crystal, symmetry, functional, remark, result, experiment
Co2Ag2Te5Se, "Pmmn, No. 59", r2SCAN, -, largest atomic moment 0.61 μB; magnetisation 0.04 T; size of the spin polarisation at Fermi level 45 %; lead of parallel spins over the best other order 9 meV per magnetic atom, -
FeNaAs2O7, "P-1, No. 2", r2SCAN+U, -, largest atomic moment 4.07 μB; magnetisation 0.00 T; lead of parallel spins over the best other order -8 meV per magnetic atom, -
Ga16PdNi7S32, "C2/m, No. 12", r2SCAN+rVV10, the magnetic order is undecided, largest atomic moment 1.41 μB; magnetisation 0.04 T, -
Rb3W2O8, P2/c, r2SCAN, the magnetic order is undecided, largest atomic moment 0.42 μB; magnetisation 0.05 T; lead of parallel spins over the best other order 0.0 meV per magnetic atom, -
NbCeBa2N4, "P4mm, No. 99", r2SCAN, the magnetic order is undecided, largest atomic moment 0.44 μB; magnetisation 0.00 T; size of the spin polarisation at Fermi level 0.00 %; lead of parallel spins over the best other order -1.8 meV per magnetic atom, -
KSe2, "I4/mcm, No. 140", r2SCAN+rVV10, the magnetic order is undecided, largest atomic moment 0.05 μB; magnetisation 0.03 T; size of the spin polarisation at Fermi level 72 %; lead of parallel spins over the best other order 4 meV per magnetic atom, -
Pd2Ni3, "R-3m, No. 166", r2SCAN, the magnetic order is undecided, largest atomic moment 1.00 μB; magnetisation 0.58 T; size of the spin polarisation at Fermi level 63 %; lead of parallel spins over the best other order 2 meV per magnetic atom, -
IrNi3O4, "Pm-3m, No. 221", r2SCAN, -, largest atomic moment 1.55 μB; magnetisation 0.00 T; size of the spin polarisation at Fermi level 0.00 %; lead of parallel spins over the best other order -74 meV per magnetic atom, -
ferrocolumbite (Nb2FeO6), -, r2SCAN, the magnetic order is undecided, largest atomic moment 3.44 μB; magnetisation 0.45 T; lead of parallel spins over the best other order 0.0 meV per magnetic atom, "ordered moment 3.87 μB (for Fe, 4.2 K)"
ZnCu8Ca7O16, "Pmm2, No. 25", HSE06, -, largest atomic moment 0.71 μB; magnetisation 0.24 T, -
Re2WRuNi2O12, "Cmmm, No. 65", r2SCAN, the magnetic order is undecided, largest atomic moment 1.59 μB; magnetisation 0.24 T; size of the spin polarisation at Fermi level 100 %; lead of parallel spins over the best other order 0.0 meV per magnetic atom, -
FeN2O6, "C2/c, No. 15", r2SCAN+U+rVV10, -, largest atomic moment 3.47 μB; magnetisation 0.00 T; lead of parallel spins over the best other order -4 meV per magnetic atom, -
Ga2Pt4Ni, "Ibam, No. 72", r2SCAN, the magnetic order is undecided, largest atomic moment 0.54 μB; magnetisation 0.06 T; size of the spin polarisation at Fermi level 15 %; lead of parallel spins over the best other order 0.6 meV per magnetic atom, -
Mn5Al8, I-43m, r2SCAN, -, largest atomic moment 3.21 μB; magnetisation 0.00 T; size of the spin polarisation at Fermi level 0.00 %; lead of parallel spins over the best other order -56 meV per magnetic atom, -
FeNi2SbO6, "R3, No. 146", HSE06, -, largest atomic moment 3.96 μB; magnetisation 0.11 T; lead of parallel spins over the best other order -57 meV per magnetic atom, -
Ca6Zr7TiB14O42, "R-3, No. 148", r2SCAN, the magnetic order is undecided, largest atomic moment 1.44 μB; magnetisation 0.03 T; lead of parallel spins over the best other order 0.0 meV per magnetic atom, -